Calculated properties

crystal; space group; system; functional; result
SnSe doped to 10^20.2 cm⁻³ with lithium and grown at 450 °C with the anion chemical potential a fraction 1 of the way from the anion-poor to the anion-rich limit; -; -; VASP (PBEsol with hybrid band edges); "log10 of the holes per cm³ 20.16; acceptor level 0.00087 eV; supersaturation 0.192 eV"
CaNiSi₂; Cmcm; -; r²SCAN; formation energy -0.61 eV/atom
Rh/Ir/Ru(0001) at +1.1% strain; -; -; RPBE with the computational hydrogen electrode; "overpotential of oxygen reduction 1.19 V; overpotential of hydrogen evolution 0.32 V"
SnSi4O(AsO4)6; R-3; -; r²SCAN; net magnetic moment 0.00 μB/atom
InAs with 47% GaAs, doped with 10^16.1 cm⁻³ C, grown at 650 °C with anion share 0.2 and 10^−1 bar of hydrogen, annealed at 400 °C; -; -; VASP (PBEsol); "log10 of the holes per cm³ 18.05; log10 of the compensating charge per cm³ 12.97; log10 of the solubility per cm³ 10.01; supersaturation 1.12 eV"
34 nm Si with [P] = 4×10²⁰ cm⁻³ on a background of [B] = 5×10¹⁸ cm⁻³ (anneal: 1250 °C, 0.007 s, interstitial multiplier 3); -; -; VASP (LDA); "sheet resistance 126 Ω/sq; active dopant at the surface 35.4 10¹⁹ cm⁻³"
CoTa₂ (211) surface; I4/mcm; nonmagnetic calculation; r²SCAN; surface energy 2.83 J/m2
Ca₃O₈V₂; C2/c; -; r²SCAN; net magnetic moment 0.00 μB/atom
TiGeSi2O8; P-4m2; (001) surface, against: Si; band alignment (HSE06, as a correction to r2SCAN+rVV10); "barrier for electrons from silicon by HSE06 0.45 eV; barrier for holes from silicon by HSE06 3.93 eV; limiting barrier from silicon by HSE06 0.45 eV"
BO₂-terminated Pt/BaZrO₃ interface at −0.5% strain with an interlayer of Ru and with Ca and Ti in the interfacial region of the oxide; -; -; our DFT code (LDA); work of separation 4.32 J/m²
H in Mo with 20 ppm of Zr impurities at 120 °C; -; -; PBE with harmonic transition-state theory and trapping; "log10 of the apparent D in m²/s -8.711; log10 of the permeability in mol/(m s Pa^½) -16.75"
WSe₂–WS₂ mixed crystal with 30% WS₂ and Nb impurities at a density of 10^20.62 cm⁻³ (growth conditions: 820 °C, anion share 0.7); -; -; our DFT code (r2SCAN); "log10 of the holes per cm³ 20.62; acceptor level 0.0905 eV; supersaturation -0.116 eV"
CaGe₂Rh₂ (001) surface; I4/mmm; same orientation, cut at a different position; r²SCAN; work function 2.23 eV
H₅KLa₅S₄ (0001) surface; R3m; same orientation, cut at a different position; r²SCAN; surface energy 0.88 J/m2
CuSTl; P4/nmm; -; HSE; calculated least direct gap 1.54 eV
Cl₆CuK₂Rh; R3̄; -; rev-vdW-DF2; formation energy -1.29 eV/atom